First-principles data

Fe₅IrSi₂ (P4̄m2) / r2SCAN / states at the Fermi level 0.62 per eV per atom
Ni₁₄RhAu (Amm2) / r2SCAN / magnetisation 0.72 T / spin polarisation at Fermi level -68 %